Computed values

1. Cu₈Be₁₅Ga₈BTe₃₂ (P-4, No. 81): HSEsol formation energy from the elements -0.38 eV/atom